DFT results

HfWN2 (space group P-6), +2.25% biaxial strain in the (0001) plane; DFT (PBEsol); volume 11.7 Å³ per atom